Simulation summary

Compound & Space group & System & Functional & Result \\
\hline
tetragonal CrPb2O4 & I4/mmm, #139 & - & r2SCAN & magnetization M 0.29 μB/atom \\
trigonal TiHfOS & P-3m1, #164 & - & HSE06 & calculated bandgap energy 0.00 eV \\
Sc2InAlN4 & R-3m & - & PBEsol & electron effective mass 0.52 m₀ \\
cubic CuNiTe & F-43m, #216 & -1% equibiaxial strain in (001) & PET-OMat-S (machine-learned potential) & lowest zone-center optical phonon frequency (negative if imaginary) 113.2 cm⁻¹ \\